Crystal  Symmetry  Case  Theory  Chemical isomer shift of Ir relative to iridium metal [mm/s]
Pb₃IrO₇  No. 63  Ir-193 Mossbauer data  r2SCAN  -0.33
IrPt2Au  R-3m  193Ir Mössbauer spectrum  r2SCAN  -0.45
BaIrZn₂Ga  No. 123  Ir-193 Mossbauer data  r2SCAN  0.45
Sr₃IrIn  No. 59  Ir-193 Mossbauer data  r2SCAN  1.92